Calculated properties

At the SevenNet-l3i5 (machine-learned potential) level, VRu2IrO8 in Imm2 (under 10 GPa pressure) shows an atomic volume of 10.3 Å3/atom. According to DFT-PBEsol, ordered Ta1.5Nb0.5O5 in Pm (under biaxial strain of +4.5% in the (100) plane, other dimensions fixed) has a calculated minimum vertical band gap of 1.890 eV.